Calculated properties

## bare TiN(100), reaction Ru(PhEt)(Et-chd) → Ru(PhEt)* + Et-chd* (Ru(PhEt)(Et-chd) = (1-ethyl-1,4-cyclohexadiene)(ethylbenzene)ruthenium) at a full inhibitor layer of pyridine (bound by pyridine → C5H4N* + ½ H2; 4.5 per nm²), less one molecule per cell,, 1.78 nm² cell, gas at 10 Pa
transition-state theory on r2SCAN+rVV10 results
remark: not checked against measurements; from a constrained structure, not a true saddle; its electronic state is in doubt; the final products' energy is unknown; with estimated vibrations
log10 of the net turnover frequency in s⁻¹ at 150 °C, neglecting competing reactions: -47.1
log10 of the net turnover frequency in s⁻¹ at 250 °C, neglecting competing reactions: -38.4
log10 of the net turnover frequency in s⁻¹ at 350 °C, neglecting competing reactions: -32.4

## amorphous Si3N4 with 4.3×10¹⁴ cm⁻² NH2 and 4.3×10¹⁴ cm⁻² NH, reaction N-H* + Ru(PhEt)(Et-chd) → N-Ru(Et-chd)(PhEt·H)* (Ru(PhEt)(Et-chd) = (1-ethyl-1,4-cyclohexadiene)(ethylbenzene)ruthenium) at a full inhibitor layer of acetic acid (bound by AcOH + NH2* → C2H3O2* + NH3; 4.3 per nm²), 1.16 nm² cell, gas at 10 Pa
transition-state theory on r2SCAN+rVV10 results
remark: not checked against measurements; crowded by its periodic images; its edge-sharing tetrahedra may be unusually reactive; one patch of a glass that a learned potential made; the product can fall back, so it assumes a further step that takes 1 s; the slab has a lower form; with estimated vibrations
log10 of the net turnover frequency in s⁻¹ at 150 °C, neglecting competing reactions: -38.0
log10 of the net turnover frequency in s⁻¹ at 250 °C, neglecting competing reactions: -33.7
log10 of the net turnover frequency in s⁻¹ at 350 °C, neglecting competing reactions: -30.8

## a-SiO2 (4.1 OH/nm²), reaction O-H* + AlMe2(OiPr) → O-AlMe2* + iPrOH (AlMe2(OiPr) = isopropoxodimethylaluminium) at a full inhibitor layer of (dimethylamino)trimethylsilane (bound by SiMe3(NMe2) + H* → SiC3H9* + C2H7N; 2.8 per nm²), 1.45 nm² cell, gas at 10 Pa
transition-state theory on optB88-vdW//r2SCAN+rVV10 results
remark: not checked against measurements; one patch of a glass that a learned potential made; the slab has a lower form; with estimated vibrations
log10 of the net turnover frequency in s⁻¹ at 150 °C, neglecting competing reactions: -4.5
log10 of the net turnover frequency in s⁻¹ at 250 °C, neglecting competing reactions: -4.5
log10 of the net turnover frequency in s⁻¹ at 350 °C, neglecting competing reactions: -4.5

## bare (110) face of tungsten, reaction SiH3(NSi2H6) → SiH2(NSi2H6)* + H*, 1.13 nm² cell, gas at 10 Pa
transition-state theory on optB88-vdW//r2SCAN+rVV10 results
remark: r2SCAN+rVV10 missed its lab check on sticking probabilities; assumes that the H is carried off
log10 of the net turnover frequency in s⁻¹ at 150 °C, neglecting competing reactions: 4.4
log10 of the net turnover frequency in s⁻¹ at 250 °C, neglecting competing reactions: 4.3
log10 of the net turnover frequency in s⁻¹ at 350 °C, neglecting competing reactions: 4.3
log10 of the net turnover frequency in s⁻¹ at 450 °C, neglecting competing reactions: 4.3

## bare (0001) face of ruthenium, reaction Ru(PhEt)(Et-chd) → Ru(PhEt)* + Et-chd* (Ru(PhEt)(Et-chd) = (1-ethyl-1,4-cyclohexadiene)(ethylbenzene)ruthenium) at a full inhibitor layer of acetylacetone (enol) (bound by Hacac → C5H7O2* + ½ H2; 2.5 per nm²), 1.57 nm² cell, gas at 10 Pa
transition-state theory on rev-vdW-DF2//r2SCAN+rVV10 results
remark: not checked against measurements; from a constrained structure, not a true saddle; the final products' energy is unknown; the inhibitors move aside, over an unknown barrier; with estimated vibrations
log10 of the net turnover frequency in s⁻¹ at 150 °C, neglecting competing reactions: -37.3
log10 of the net turnover frequency in s⁻¹ at 250 °C, neglecting competing reactions: -30.2
log10 of the net turnover frequency in s⁻¹ at 350 °C, neglecting competing reactions: -25.4

## a-Al2O3 (7.2 OH/nm²), reaction O-[C3H9Si]* + Hf(NMe2)4 → O-Hf(NMe2)3* + [C3H9Si]NMe2 (Hf(NMe2)4 = tetrakis(dimethylamido)hafnium) at a full inhibitor layer of (dimethylamino)trimethylsilane (bound by SiMe3(NMe2) + H* → SiC3H9* + C2H7N; 2.7 per nm²), 1.11 nm² cell, gas at 10 Pa
transition-state theory on HSE06-D3(BJ)//r2SCAN+rVV10 results
remark: not checked against measurements; from a constrained structure, not a true saddle; one patch of a glass that a learned potential made; the slab has a lower form; the true top may be higher; with estimated vibrations
log10 of the net turnover frequency in s⁻¹ at 150 °C, neglecting competing reactions: -25.7
log10 of the net turnover frequency in s⁻¹ at 250 °C, neglecting competing reactions: -21.9
log10 of the net turnover frequency in s⁻¹ at 350 °C, neglecting competing reactions: -19.2

## amorphous HfO2 with 6.7 OH per nm², reaction O-H* + HfCl4 → O-HfCl3* + HCl at a full inhibitor layer of aniline (bound by aniline + OH* → C6H6N* + H2O; 4.2 per nm²), less one molecule per cell,, 1.19 nm² cell, gas at 10 Pa
transition-state theory on rev-vdW-DF2//r2SCAN+rVV10 results
remark: not checked against measurements; from a constrained structure, not a true saddle; one patch of a glass that a learned potential made; the top may be a constrained point on the way into the layer; with estimated vibrations
log10 of the net turnover frequency in s⁻¹ at 150 °C, neglecting competing reactions: 0.0
log10 of the net turnover frequency in s⁻¹ at 250 °C, neglecting competing reactions: -0.3
log10 of the net turnover frequency in s⁻¹ at 350 °C, neglecting competing reactions: -0.4